Calculated properties

RPBE predicts that the (010) face of orthorhombic SnGeN2 in Ima2 (7.8 Å thick) (remark: doubtful: it includes the strain energy of another functional's geometry) has a γ_surf of 0.82 J m-2.
DFT-r2SCAN predicts that the (111) surface of L12 Pt3Mn in Pm-3m (4.5 Å film) has a γ_surf of 1.77 J m-2.
DFT (LDA) gives the (010) face of orthorhombic P2Te3 in Pnma (5.8 Å thick) (remark: doubtful: it includes the strain energy of another functional's geometry) a γ_surf of 0.45 J m-2.
DFT-PBEsol gives the (100) face of orthorhombic Ga3As2Sb in Imm2 (8.2 Å thick) a γ_surf of 0.61 J m-2.
DFT-PBE gives the (110) face of cubic Mn3Al in Fm-3m (8.1 Å thick) (remark: not the ground state; doubtful: the reference from which the result counts may be unsound) a γ_surf of 1.85 J m-2.
MACE-MPA-0 (machine-learned potential) gives the (110) surface of Ru2CoNi in Pmmm (4.2 Å film) a γ_surf of 1.94 J m-2.
PET-OMAD-S (machine-learned potential) gives the (100) face of orthorhombic OsB2 in Pmmn (4.3 Å thick) a γ_surf of 2.87 J m-2.
DFT-PBEsol gives the (001) face of cubic InAs in Pa-3 (3.8 Å thick) (remark: doubtful: it includes the strain energy of another functional's geometry) a γ_surf of 0.34 J m-2. Experimentally, InAs (F-43m) has a surface energy of 0.43 J/m² (single crystal, (110) face, indentation).
rigid-ion Morse (force field) gives the (100) face of monoclinic Mg2Sn3O8 in C2/m (14.8 Å thick) a γ_surf of 0.60 J m-2.
SCAN predicts that the (001) face of α-cristobalite SiO2 in P4_12_12 (5.3 Å thick) (remark: doubtful: it includes the strain energy of another functional's geometry) has a γ_surf of 2.18 J m-2. In the lab, SiO2 (amorphous) shows a mean surface energy of 0.27 J/m² (surface enthalpy).
DFT-PBEsol predicts that the (11-20) surface of MgCd3Se2Te2 in P3m1 (4.5 Å film) (remark: doubtful: it includes the strain energy of another functional's geometry) has a γ_surf of 0.32 J m-2.
DFT-PBEsol predicts that the (111) face of L12 MnNi3 in Pm-3m (4.0 Å thick) has a γ_surf of 2.39 J m-2.
DFT-PBEsol predicts that the (001) face of face-centered cubic Ag (8.2 Å thick) has a γ_surf of 1.11 J m-2. Measurements on Ag (Fm-3m) find a mean surface energy of 1.14 J/m² (crystal-vapour).
DFT-PBE predicts that the (100) face of tetragonal CsLiTeO4 in I-4 (6.0 Å thick) has a γ_surf of 0.19 J m-2.
PET-OMat-S (machine-learned potential) gives the (110) surface of RuFe2Ni in P4/mmm (4.2 Å film) a γ_surf of 2.06 J m-2.
DFT-PBE gives the (100) surface of In3P2As in I-4m2 (6.4 Å film) a γ_surf of 0.58 J m-2.
PET-MAD-S 1.6 (machine-learned potential) predicts that the (10-10) face of trigonal Sc2AlN3 in P-3m1 (10.8 Å thick) has a γ_surf of 3.48 J m-2.
PET-OMat-S (machine-learned potential) predicts that the (110) face of tetragonal Pb5S4Te in I4/m (13.4 Å thick) has a γ_surf of 0.25 J m-2.
SevenNet-l3i5+D3(BJ) (machine-learned potential) predicts that the (010) face of monoclinic Cd3ZnTe4 in Cm (9.0 Å thick) has a γ_surf of 0.31 J m-2.
DFT-PBEsol predicts that the (110) surface of anatase-type SnO2 in I41/amd (4.3 Å film) has a γ_surf of 1.53 J m-2.
CHGNet 0.3.0+D3(BJ) (machine-learned potential) gives the (010) face of orthorhombic HfO2 in Pca2_1 (15.0 Å thick) a γ_surf of 1.89 J m-2.
DFT-PBE predicts that the (110) face of monoclinic In6Sn in C2/m (9.7 Å thick) (remark: doubtful: it includes the strain energy of another functional's geometry) has a γ_surf of 0.32 J m-2.
PET-OMAD-S (machine-learned potential) gives the (11-20) surface of PtCoO2 in R-3m (7.0 Å film) a γ_surf of 1.90 J m-2.
DFT-r2SCAN gives the (100) face of tetragonal WRuO4 in P-42_1m (4.8 Å thick) (remark: doubtful: it includes the strain energy of another functional's geometry) a γ_surf of 1.43 J m-2.
DFT-PBEsol gives the (001) face of tetragonal Hf3C2N in I4/mmm (13.7 Å thick) a γ_surf of 2.04 J m-2.
optB88-vdW gives the (010) face of D011 NiAl3 (11.0 Å thick) (remark: doubtful: it includes the strain energy of another functional's geometry) a γ_surf of 1.61 J m-2.
CHGNet 0.3.0 (machine-learned potential) gives the (110) face of tetragonal V2ZnAl in P4/mmm (3.7 Å thick) a γ_surf of 1.42 J m-2.
DFT (LDA) gives the (001) surface of SrCuO2 in Cmcm (6.0 Å film) a γ_surf of 1.37 J m-2.
PET-OMAD-S (machine-learned potential) predicts that the (100) face of tetragonal Bi2O2Se in I4/mmm (7.7 Å thick) has a γ_surf of 0.58 J m-2.
DFT-r2SCAN predicts that the (110) face of beta-Zn2V2O7 (15.1 Å thick) has a γ_surf of 0.51 J m-2.
PET-OMat-S (machine-learned potential) gives the (11-20) face of trigonal VNbCN in P3m1 (8.7 Å thick) a γ_surf of 2.54 J m-2.
MACE-MPA-0+D3(BJ) (machine-learned potential) gives the (001) face of monoclinic YNbO4 in P2/c (10.5 Å thick) a γ_surf of 1.15 J m-2.